Simulation summary

At the DFT (PBEsol) level, tetragonal AgClSSr (P4/nmm) (+2.4% axial strain in the [001] direction) shows a volume of 22 Å³/atom.
According to BLYP, orthorhombic HgMg3S2Se2 (Pmm2) (remark: doubtful: it includes the strain energy of another functional's geometry) has an energy of formation of -1.1 eV/atom.
At the DFT (r2SCAN) level, orthorhombic ordered ZnS0.5Se0.5 (Pmc21) (remark: without LO-TO splitting) shows a top optical phonon of 311 cm-1.
According to DFT (PBEsol), tetragonal BaGaSnZn2 (I4mm) has a volume of 23 Å³/atom.
According to PET-OMat-S (machine-learned potential), monoclinic AgPt5 (C2/m) has a shear modulus (Hill average) of 53.01 GPa, a Young's modulus (Hill average) of 146.6 GPa, a Poisson's ratio (Hill average) of 0.383, a longitudinal speed of sound in a polycrystal of 3.846 km/s, a transverse speed of sound in a polycrystal of 1.675 km/s and an elastic Debye temperature of 224.1 K.
According to DFT (PBEsol), monoclinic AuCl2HNa4 (P2/m) has a shear modulus (Hill average) of 11.54 GPa, a Young's modulus (Hill average) of 29.54 GPa, a Poisson's ratio (Hill average) of 0.281, a longitudinal speed of sound in a polycrystal of 3.318 km/s and a transverse speed of sound in a polycrystal of 1.833 km/s.
At the r²SCANh level, rhombohedral GdInO3 (R-3c) shows a largest spin moment on one atom of 6.785 μB.
At the DFT (r2SCAN) level, Hf3GeO8 (I-42m) (remark: without LO-TO splitting) shows a top optical phonon of 771 cm-1.